ferroelectric orthorhombic HfO2, Y–H defect pair (Y_Hf–H_i), charge -1, spin 1/2, about C1 symmetry, nucleus: Hf with 7 O at 2.03 to 2.26 Å, 4.35 Å from the atom with the most spin; r2SCAN on HSE06 geometries (remark: this charge is never the stable one; the electron may be partly the host's own; the isotropic part lacks core polarization); isotropic ¹⁷⁷Hf hyperfine coupling a 18.4 MHz; axial ¹⁷⁷Hf hyperfine coupling b (A∥ = a + 2b) 0.86 MHz